MgHgZnCdS4 (Pm) / PBE0 (remark: doubtful: it includes the strain energy of another functional's geometry) / ΔE_mix vs. R3m MgHgZn2S4 and R3m MgHgCd2S4 -1.052 meV atom⁻¹